- CrMoSi (Pnma): r2SCAN maximum atomic magnetic moment μ_max 2.21 Bohr magnetons, saturation magnetisation μ_0M_s 0.00 T, unsigned degree of spin polarisation at E_F 0.00 %, energy gain of the FM state over the most stable alternative spin configuration -77 meV per magnetic atom